| compound | system | theory | remark | ε(+2/+1) − E_VBM (monoclinic HfO2) [eV] | ε(+2/+1) below the conduction band minimum of monoclinic HfO2 [eV] | (+2/+1) charge transition level above the VBM of amorphous SiO2 [eV] | CTL (+2/+1) depth below the a-SiO2 CBM [eV] |
|---|---|---|---|---|---|---|---|
| C on Hf's site near the interface of monoclinic HfO2(001) on amorphous SiO2 | 0.4 Å into the monoclinic HfO2 from interface 2, at a site bonded to 7 O | DFT-HSE06 | one site in one model; a metastable level; includes a wider rearrangement of the stack; involves a charge at which the stack's own anions bond to each other; this method missed its lab check | 1.14 | 4.54 | 1.75 | 5.72 |